| formula | space group | case | functional | remark | log10 of the diffusivity in m²/s (100 °C) | log10 of the diffusivity in m²/s (400 °C) | log10 of the diffusivity in m²/s (800 °C) | activation energy of diffusion (Arrhenius slope at 400 °C) [eV] | log10 of the diffusion prefactor D0 in m²/s (400 °C) |
|---|---|---|---|---|---|---|---|---|---|
| WSi2 (tungsten silicide) | #139 | interstitial B (B_{i}) diffusion, fastest direction: [001] | PBEsol + harmonic transition-state theory on rescaled r2SCAN geometries and vibrations | not checked against measurements; most of the impurity would be trapped at vacancies, so a measured diffusivity would be lower | -29.8 | -19.2 | -14.3 | 1.76 | -6.0 |